First-principles data

InGaZnO$_4$ (amorphous, quench rate = 270 K/ps), O atom (bonded to 1 In and 2 Ga; 3.10 Å from the defect) at an O vacancy (charge 0; the missing O was bonded to 2 Ga and 1 Zn; nearest metals Zn at 1.6 Å, Ga at 1.8 Å, Ga at 1.8 Å, Zn at 3.2 Å and In at 3.4 Å) / LAK on r²SCAN geometries (remark: such values missed their lab check; a learned potential made the glass) / ¹⁷O quadrupole coupling constant (C_Q): 5.40 MHz